Computed values

melt-quenched amorphous InGaZnO4 (quench rate 270 K/ps), In atom (bonded to 5 O and 1 H; to 6 O without the defect; 2.04 Å from the defect) at an O vacancy holding one H (charge +1; as H on metal; the missing O was bonded to 2 In and 2 Zn; nearest metals Zn at 1.7 Å, Zn at 2.0 Å, In at 2.1 Å, In at 3.0 Å and In at 3.5 Å) by r2SCAN meta-GGA (remark: such values missed their lab check, which had only other elements; a learned potential made the glass) -> quadrupole coupling C_Q of ¹¹⁵In 266 MHz, field-gradient asymmetry η 0.14